Simulation summary

amorphous Al2O3 on bixbyite In2O3(001), O atom (bonded to 2 Al at 1.77 to 1.79 Å and 2 In at 2.23 to 2.46 Å; 4.4 Å from the defect's centre; at the interface) at an O vacancy (charge +2; 1.2 Å into the amorphous Al2O3 from the interface) in a stack by HSE06 ΔSCF (remark: atoms' shifts narrowly missed their lab check; one small model of the interface; not converged with the cell's size) => core-level O 1s binding-energy shift (relative to the mean line inside the bixbyite In2O3 without the defect) 1.55 eV
amorphous indium gallium zinc oxide with an atomic ratio of In:Ga:Zn = 3:1:1, O atom (neighbours In at 2.12 Å (which has 6 O), In at 2.14 Å (6 O), In at 2.18 Å (5 O), In at 2.28 Å (4 O); 3.66 Å from the defect) at an O vacancy (charge 0; the missing O was bonded to 3 In; nearest metals In at 1.7 Å, In at 2.0 Å, In at 2.6 Å, Zn at 3.3 Å and In at 3.6 Å) by HSE06 ΔSCF on r2SCAN geometries (remark: not checked against measurements; a learned potential made the glass) => core-level O 1s binding-energy shift (relative to its element's mean in the defect-free film) -0.42 eV
α-cristobalite SiO2(101) with 4.9 single silanols per nm², O atom (in C4H10AlO4; bonded to H and O; accepting an H bond from O, donating an H bond to O) of the adsorbed product of the step O-AlMe(OiPr)* + O3 → O-Al(OiPr)(CH2-OOOH)* (earlier: AlMe2(OiPr) monomer binds at O-H and loses Me as CH4), coverage 0.61 per nm² by HSE06 ΔSCF on r2SCAN+rVV10 geometries (remark: not checked against measurements; the product may have lower forms; less sure, as electrons probably drifted into a level that the hole pulls down) => core-level O 1s binding-energy shift (relative to O bonded to O in gaseous O3) -2.18 eV
OH-terminated amorphous Al₂O₃ (7.2 OH nm⁻²), O atom (bonded to C) of intact adsorbed RuCpEt(CO)2, adsorption density 0.90 nm⁻² by r2SCAN ΔSCF on r2SCAN+rVV10 geometries (remark: not checked against measurements; one small patch, and a learned potential made the glass; the surface is metastable, as it has a lower form) => core-level O 1s binding-energy shift (relative to O bonded to C in gaseous RuCpEt(CO)2) -0.03 eV, initial-state part of the O 1s shift (relative to O bonded to C in gaseous RuCpEt(CO)2) 0.68 eV, final-state (screening) part of the O 1s shift (relative to O bonded to C in gaseous RuCpEt(CO)2) -0.71 eV
adsorbate-free Rh(111), O atom (bonded to C; O-C 1.14 Å; one of 2 alike) of intact adsorbed dicobalt hexacarbonyl tert-butylacetylene, adsorption density 1.01 nm⁻² by PBEsol ΔSCF on r2SCAN+rVV10 geometries (remark: not checked against measurements; at best metastable, as a reacted form is lower) => core-level O 1s binding-energy shift (relative to O bonded to C in gaseous CCTBA, after adding the adsorbate-free surface's work function) -1.63 eV
amorphous In-Ga-Zn oxide (In:Ga:Zn = 2:1:2), O atom (neighbours Zn at 1.97 Å (which has 4 O), Zn at 2.04 Å (5 O), In at 2.11 Å (5 O), In at 2.18 Å (6 O)), defect-free, quenched sample 4 by HSE06 ΔSCF on r2SCAN geometries (remark: not checked against measurements; a learned potential made the glass) => core-level O 1s binding-energy shift (relative to its element's mean in the defect-free film) 0.14 eV
ZrO₂ (amorphous) contacted on both sides by TiN(001), O atom (bonded to 3 Zr at 2.06 to 2.21 Å; 4.3 Å into the amorphous ZrO2 from the electrode's outer plane) in a stack by r2SCAN ΔSCF (remark: atoms' shifts narrowly missed their lab check; one small model of the interface; the stack has a lower, rebuilt form; the shift's zero is unsure by a few tenths of an eV) => core-level O 1s binding-energy shift (relative to the mean line 3 to 5.5 Å from the metal in the amorphous ZrO2) 0.12 eV
low-density non-crystalline InGaZnO₄ (mass density 4.75 g/cm³), O atom (neighbours In at 2.06 Å (which has 4 O), In at 2.16 Å (5 O), Zn at 2.16 Å (4 O), In at 2.34 Å (6 O); 2.42 Å from the defect) at an O vacancy (charge +2; the missing O was bonded to 2 In and 2 Zn; nearest metals Zn at 1.9 Å, Zn at 2.3 Å, In at 2.3 Å, In at 3.0 Å and Zn at 3.3 Å) by r2SCAN ΔSCF (remark: not checked against measurements; a learned potential made the glass; the structure isn't a minimum in HSE06; includes a lasting rearrangement of the glass; without the cell's charged background, about 0.2 eV higher per unit of positive charge) => core-level O 1s binding-energy shift (relative to its element's mean in the defect-free film) -0.04 eV
SiO₂ on InGaZnO₄ (both amorphous, model 2), O atom (bonded to 1 Ga at 1.89 Å, 2 Zn at 1.91 to 2.20 Å and 1 In at 2.09 Å; 2.9 Å into the amorphous InGaZnO4 from the interface) in a stack by HSE06 ΔSCF (remark: atoms' shifts narrowly missed their lab check; one small model of the interface) => core-level O 1s binding-energy shift (relative to the mean line inside the amorphous InGaZnO4) 0.02 eV
amorphous form of In₂O₃, O atom (neighbours In at 2.17 Å (which has 5 O), In at 2.22 Å (5 O), In at 2.28 Å (4 O), In at 2.32 Å (6 O); 3.64 Å from the defect) at an O vacancy (charge 0; the missing O was bonded to 3 In; nearest metals In at 1.5 Å, In at 1.8 Å, In at 3.0 Å, In at 3.6 Å and In at 3.7 Å) by LAK ΔSCF on r2SCAN geometries (remark: not checked against measurements; a learned potential made the glass) => core-level O 1s binding-energy shift (relative to its element's mean in the defect-free film) 0.33 eV
Mo(110) slab with a p(2×1) array of O adatoms in threefold-coordinated hollows (½ monolayer), O atom (in C6H15O3Si; bonded to C and Si; one of 2 alike) of reacted Si(OEt)4 (split into C6H15O3Si (on Mo and O) and C2H5O (on Mo)), adsorption density 0.89 nm⁻² by PBEsol ΔSCF on r2SCAN+rVV10 geometries (remark: not checked against measurements; other products may be lower; the hole is probably overscreened in this small cell) => core-level O 1s binding-energy shift (relative to O bonded to C and Si in gaseous Si(OEt)4, after adding the adsorbate-free surface's work function) 0.11 eV
HfO2 on In-terminated InAs(001), O atom (bonded to 3 Hf at 2.13 to 2.40 Å and 1 In at 2.19 Å; 1.6 Å into the amorphous HfO2 from the interface) in a stack by PBEsol ΔSCF on HSE06 geometries (remark: atoms' shifts narrowly missed their lab check; one small model of the interface) => core-level O 1s binding-energy shift (relative to the mean line inside the amorphous HfO2) 0.07 eV, initial-state part of the O 1s shift (relative to the mean line inside the amorphous HfO2) 0.52 eV, final-state (screening) part of the O 1s shift (relative to the mean line inside the amorphous HfO2) -0.45 eV
wurtzite ZnO, Mg dopant on a Zn site adjacent to a Sn dopant on a Zn site, charge +2, atom: O with 1 Sn at 1.98 Å, 1 Mg at 2.03 Å and 2 Zn at 2.08 to 2.09 Å, 2.0 Å from the defect by r2SCAN ΔSCF (remark: such values missed their lab check) => core-level O 1s binding-energy shift (relative to the perfect crystal) 1.82 eV, initial-state part of the O 1s shift (relative to the perfect crystal) 1.81 eV, final-state (screening) part of the O 1s shift (relative to the perfect crystal) 0.01 eV
amorphous Ga-Zn-O with Ga:Zn = 5:1, O atom (of a hydroxyl; neighbours Ga at 1.96 Å (which has 5 O), Ga at 1.98 Å (5 O); H at 0.969 Å; 0.97 Å from the defect) at interstitial H (charge -1; as a hydroxyl; nearest metals Ga at 2.3 Å, Ga at 2.4 Å, Ga at 2.4 Å, Ga at 2.9 Å and Ga at 3.0 Å) by HSE06 ΔSCF on r2SCAN geometries (remark: a learned potential made the glass; metals trap two of the electrons, and in HSE06 such forms are almost never as stable as charge +1; without the cell's charged background, about 0.2 eV higher per unit of positive charge) => core-level O 1s binding-energy shift (relative to its element's mean in the defect-free film) 0.38 eV
HfO₂ (amorphous) contacted on both sides by TiN(001), O atom (bonded to 3 Hf at 2.12 to 2.42 Å and 1 Ti at 2.14 Å; 2.5 Å from the defect's centre; 2.2 Å into the amorphous HfO2 from the electrode's outer plane) at an O vacancy (4.3 Å into the amorphous HfO2 from the electrode's outer plane) in a stack by r2SCAN ΔSCF (remark: atoms' shifts narrowly missed their lab check; one small model of the interface; the stack has a lower, rebuilt form) => core-level O 1s binding-energy shift (relative to the same atom without the defect) 0.02 eV
SiO₂/Si(111) interface, O atom (bonded to 2 Si at 1.60 Å with an angle of 134°; 3.0 Å from the defect's centre; 5.2 Å into the amorphous SiO2 from the interface) at interstitial H (charge -1; 6.0 Å into the amorphous SiO2 from the interface) in a stack by r2SCAN ΔSCF on HSE06 geometries (remark: atoms' shifts narrowly missed their lab check; one small model of the interface) => core-level O 1s binding-energy shift (relative to the mean line inside the amorphous SiO2 without the defect) -0.84 eV
amorphous indium gallium zinc oxide with an atomic ratio of In:Ga:Zn = 2:1:1, O atom (neighbours Ga at 1.86 Å (which has 4 O), Zn at 2.04 Å (5 O), In at 2.18 Å (6 O), In at 2.46 Å (6 O)), quenched structure 7, no defects by LAK ΔSCF on r2SCAN geometries (remark: not checked against measurements; a learned potential made the glass) => core-level O 1s binding-energy shift (relative to its element's mean in the defect-free film) -0.34 eV
amorphous In-Ga-O with In:Ga = 1:5, O atom (neighbours Ga at 1.82 Å (which has 4 O), Ga at 1.93 Å (6 O), Ga at 1.98 Å (4 O); 2.76 Å from the defect) at interstitial H (charge -1; as H on metal; nearest metals Ga at 1.7 Å, In at 2.0 Å, Ga at 3.1 Å, Ga at 3.2 Å and Ga at 3.2 Å) by r2SCAN ΔSCF (remark: not checked against measurements; a learned potential made the glass; usually not the lowest form at this charge; includes a lasting rearrangement of the glass; without the cell's charged background, about 0.2 eV higher per unit of positive charge) => core-level O 1s binding-energy shift (relative to its element's mean in the defect-free film) -0.78 eV
AlN(0001) surface with 3/4 of the topmost Al atoms terminated by NH₂ and the remaining 1/4 by NH₃, O atom (in C5HF6O2, which has no bond to the surface; bonded to C; accepting an H bond from N; one of 2 alike) of reacted hexafluoroacetylacetone (enol) (split into C5HF6O2 (with no bond to the surface) and H (on N)), adsorption density 1.00 nm⁻² by HSE06 ΔSCF on r2SCAN+rVV10 geometries (remark: not checked against measurements; the slab has an unscreened polarization field; other products may be lower) => core-level O 1s binding-energy shift (relative to O bonded to C in gaseous Hhfac) -4.04 eV
HfZrO4 [Pc], F on O's site next to a vacancy of Hf, polar orthorhombic phase, Hf and Zr in alternate (001) planes, charge -3, on the O site with 2 Hf at 2.04 to 2.13 Å and 1 Zr at 2.17 Å, atom: O with 2 Zr at 2.04 to 2.16 Å and 1 Hf at 2.06 Å, 2.4 Å from the defect by HSE06 ΔSCF on r2SCAN geometries (remark: such values missed their lab check) => core-level O 1s binding-energy shift (relative to the same site in the perfect crystal) -1.23 eV, core-level O 1s binding-energy shift (relative to the mean over O's sites in the perfect crystal) -0.98 eV
amorphous In-Ga-O with In:Ga = 3:1, hydroxyl's O at interstitial H (charge +1) by HSE06 ΔSCF on r2SCAN geometries (remark: a learned potential made the glass; without the cell's charged background, about 0.2 eV higher per unit of positive charge; some sites aren't minima in HSE06; some sites include a lasting rearrangement of the glass) => core-level O 1s binding-energy shift (relative to its element's mean in the defect-free film, mean over 16 sites) 1.59 eV, core-level O 1s binding-energy shift (relative to its element's mean in the defect-free film, lowest of 16 sites) 1.03 eV, core-level O 1s binding-energy shift (relative to its element's mean in the defect-free film, highest of 16 sites) 2.22 eV, core-level O 1s binding-energy shift (relative to its element's mean in the defect-free film, mean over the 4 sites where it's bonded to 2 In and 1 Ga) 1.63 eV, core-level O 1s binding-energy shift (relative to its element's mean in the defect-free film, mean over the 9 sites where it's bonded to 3 In) 1.52 eV
beta-Si₃N₄ [P6₃/m, No. 176], O dopant on a N site adjacent to a Si monovacancy, charge -3, on the N site with 3 Si at 1.73 Å, atom: O with 2 Si at 1.62 to 1.63 Å, part of the defect by PBEsol ΔSCF on r2SCAN geometries (remark: such values missed their lab check) => core-level O 1s binding-energy shift (relative to O on N's site at charge +1) -3.75 eV
o-phase HfO₂(100) on an amorphous SiO₂ layer, O atom (bonded to 1 Si at 1.64 Å and 2 Hf at 2.16 to 2.17 Å; 0.1 Å into the amorphous SiO2 from the interface) in a stack by PBEsol ΔSCF on HSE06 geometries (remark: atoms' shifts narrowly missed their lab check; one small model of the interface; includes this model's interface dipole) => core-level O 1s binding-energy shift (relative to the mean line inside the orthorhombic HfO2) 0.46 eV, initial-state part of the O 1s shift (relative to the mean line inside the orthorhombic HfO2) -0.21 eV, final-state (screening) part of the O 1s shift (relative to the mean line inside the orthorhombic HfO2) 0.67 eV
a-HfO₂ on a-In₂O₃, O atom (bonded to 1 H at 0.99 Å and 2 Hf at 2.06 to 2.12 Å; bonded to the added H; 1.7 Å into the amorphous HfO2 from the interface) at an O vacancy with added 2 H (charge +4; 0.3 Å into the amorphous In2O3 from the interface) in a stack by r2SCAN ΔSCF on HSE06 geometries (remark: atoms' shifts narrowly missed their lab check; one small model of the interface; includes a wider rearrangement of the stack; atoms move off their sites; the passivant doesn't stay bonded at the defect; includes this model's interface dipole) => core-level O 1s binding-energy shift (relative to the mean line inside the amorphous In2O3 without the defect) 1.91 eV